DFT results

Crystal, Symmetry, Method, Remark, ρ [g/cm^3], expt.
InTa(PO4)2, "C2/m, monoclinic", r2SCAN, -, 4.26, -
Ti3Pd7, C2/m, r2SCAN, -, 9.89, -
Ca2NiRhSi2, P-4m2, r2SCAN, -, 4.34, -
(NH4)2VF5, "Pnma, orthorhombic", r2SCAN+U+rVV10, -, 2.36, -
Ca3TaO6, C2/m, r2SCAN, -, 4.83, -
Sr2Ni2Si, R-3m, r2SCAN+rVV10, elastically unstable, 4.24, -
ZnNi2O3(O2), "Pmmn, orthorhombic", r2SCAN+U+rVV10, -, 3.96, -
titanium(IV) sulfide, "I4/m, tetragonal", r2SCAN, elastically unstable, 2.75, "TiS2 (hexagonal, P-3m1): density 3.22 g/cm³"
Ba12InC18H4, "C2/m, monoclinic", r2SCAN+rVV10, -, 4.43, -
EuSnF7, P21, r2SCAN, -, 4.79, -
Ca2C3, Fdd2, r2SCAN, elastically unstable, 2.40, -
Au5GeBi2, "Cm, monoclinic", r2SCAN, -, 14.4, -
intermetallic HfFeCoGa, "F-43m, cubic", r2SCAN, -, 10.9, -
GeTe2, C2/c, r2SCAN+rVV10, elastically unstable, 5.19, -
intermetallic Sc2Mg3Pd4, "P-3m1, trigonal", r2SCAN, elastically unstable, 6.27, -
Rb2PuO2Cl4, C2/m, r2SCAN+rVV10, -, 4.24, -
yttrium iridium germanide Y6IrGe2, "P-62m, hexagonal", r2SCAN, -, 6.32, -
Hg2TeS, "P-4m2, tetragonal", r2SCAN+rVV10, -, 7.76, -
ScZr2Zn, P4mm, r2SCAN, -, 5.73, -
Ge4Te3S, P2/c, r2SCAN+rVV10, -, 5.70, -
barium platinum copper antimonide Ba2Pt3CuSb4, "P-4m2, tetragonal", r2SCAN, -, 9.67, -
thallium(I) acetylacetonate, "Iba2, orthorhombic", r2SCAN+rVV10, -, 3.40, -
Sr2AuZn3Sn4, P-4m2, r2SCAN, -, 7.06, -
sulphur, "Fddd, orthorhombic", r2SCAN+rVV10, -, 1.64, "S (cycloheptasulfur (S7)): density 2.09 g/cm³ (single crystal, 193 K)"